Calculated properties

With r2SCAN meta-GGA, we obtain for tetragonal Ti₂CuGa (No. 123) a reflectance at a wavelength of 450 nm of 48 %, a reflectance at a wavelength of 550 nm of 49 %, a reflectance at a wavelength of 633 nm of 48 % and a reflectance at a wavelength of 650 nm of 48 %.